Computed values

Calculations on La$_{6}$Bi$_{2}$AsSe$_{3}$ (C2/m) with r2SCAN+rVV10 yield a selenium 4p density of states at the Fermi energy per eV per selenium atom of 0.050.
Calculations on antiperovskite Sc$_{3}$InB with r²SCAN yield a scandium 3d density of states at the Fermi energy per eV per scandium atom of 0.90, an indium 5s density of states at the Fermi energy per eV per indium atom of 0.004, an indium 5p density of states at the Fermi energy per eV per indium atom of 0.92 and a boron 2p density of states at the Fermi energy per eV per boron atom of 0.47.
With r²SCAN, we obtain for PtAu$_{2}$Al$_{6}$ (Immm) a platinum 5d density of states at the Fermi energy per eV per platinum atom of 0.15, a gold 5d density of states at the Fermi energy per eV per gold atom of 0.059 and an aluminum 3p density of states at the Fermi energy per eV per aluminum atom of 0.35.
Calculations on Sc$_{6}$MnIr$_{5}$ (Cmmm) with r²SCAN yield a scandium 3d density of states at the Fermi energy per eV per scandium atom of 0.19, a manganese 3d density of states at the Fermi energy per eV per manganese atom of 0.20 and an iridium 5d density of states at the Fermi energy per eV per iridium atom of 0.26.
With r²SCAN, we obtain for ZrNi$_{2}$Zn (Fm-3m) a zirconium 4d density of states at the Fermi energy per eV per zirconium atom of 0.76, a nickel 3d density of states at the Fermi energy per eV per nickel atom of 0.60 and a zinc 3d density of states at the Fermi energy per eV per zinc atom of 0.010.
Calculations on Hf$_{2}$CrIn (P4/mmm) with r²SCAN yield a hafnium 5d density of states at the Fermi energy per eV per hafnium atom of 0.48, a chromium 3d density of states at the Fermi energy per eV per chromium atom of 0.79, an indium 5s density of states at the Fermi energy per eV per indium atom of 0.007 and an indium 5p density of states at the Fermi energy per eV per indium atom of 0.17.
With r²SCAN, we obtain for Ru$_{3}$Ir$_{7}$ (C2/m) a ruthenium 4d density of states at the Fermi energy per eV per ruthenium atom of 1.02 and an iridium 5d density of states at the Fermi energy per eV per iridium atom of 0.68.
With r²SCAN, we obtain for TbPdSb (P6$_{3}$/mmc) a terbium 5d density of states at the Fermi energy per eV per terbium atom of 0.61, a palladium 4d density of states at the Fermi energy per eV per palladium atom of 0.11, an antimony 5s density of states at the Fermi energy per eV per antimony atom of 0.011 and an antimony 5p density of states at the Fermi energy per eV per antimony atom of 0.057.